{"compound": "RhRuSr2Ge2", "space_group": "P-4m2", "method": "MS-PBEl", "density of states within about 0.4 eV of the Fermi level [states/eV per atom]": 0.514}
{"compound": "Sr2Ca3Zn2", "space_group": "P-1", "method": "r2SCAN+rVV10", "density of states within about 0.4 eV of the Fermi level [states/eV per atom]": 1.070}
{"compound": "Hf4S4Se3Te", "space_group": "P3m1", "system": "substitutional O impurity at the S site (OS) (site 1 of 4), 1 out of 12", "method": "HSE06+D3(BJ)", "density of states within about 0.4 eV of the Fermi level [states/eV per atom]": 0.121}
{"compound": "NiMg7O8", "space_group": "P4/mmm", "system": "substitutional Cu impurity at the Mg site (CuMg) (site 3 of 4), 1 out of 28", "method": "GGA-PBEsol", "remark": "doubtful: the moment doesn't fit the electron count, so bands are partly filled on this k-mesh", "density of states within about 0.4 eV of the Fermi level [states/eV per atom]": 0.136, "spin polarisation near the Fermi level [%]": 15.70, "net spin moment of the cell [μB]": 4.407, "largest spin moment on one atom [μB]": 1.067}
{"compound": "AlNb4C2", "space_group": "Cmcm", "system": "substitutional Ga impurity at the Al site (GaAl), 1 out of 4", "method": "GGA-PBEsol", "remark": "doubtful: it relaxed to a cell whose proportions differ from the given one's by over 8%", "density of states within about 0.4 eV of the Fermi level [states/eV per atom]": 0.425}
{"compound": "Ti4AuSbN2", "space_group": "P-6m2", "system": "neutral N vacancy, 32-atom cell", "method": "OFR2", "density of states within about 0.4 eV of the Fermi level [states/eV per atom]": 0.707}
{"compound": "Rh5CrV2", "space_group": "Amm2", "method": "WC", "remark": "not the ground state", "density of states within about 0.4 eV of the Fermi level [states/eV per atom]": 0.954, "spin polarisation near the Fermi level [%]": -4.33, "largest spin moment on one atom [μB]": 1.853}
{"compound": "TaZrLaN3", "space_group": "P21/m", "system": "substitutional P impurity at the N site (PN) (4-fold site), 1 out of 12", "method": "AM05", "density of states within about 0.4 eV of the Fermi level [states/eV per atom]": 0.329}
{"compound": "La5CSe4", "space_group": "I4", "method": "r²SCAN", "density of states within about 0.4 eV of the Fermi level [states/eV per atom]": 0.463}
{"compound": "SnRe3S4Te4", "space_group": "R3m", "system": "neutral Sn-on-Te antisite defect (SnTe) (next to 2 Re and 1 Sn), cell size N_atoms = 24", "method": "HSE12s", "density of states within about 0.4 eV of the Fermi level [states/eV per atom]": 0.322}
{"compound": "GaCuZrGe", "space_group": "P4/nmm", "method": "r²SCAN", "density of states within about 0.4 eV of the Fermi level [states/eV per atom]": 0.466}
{"compound": "AgLa2Si3", "space_group": "Fmmm", "method": "optB88-vdW", "density of states within about 0.4 eV of the Fermi level [states/eV per atom]": 0.394}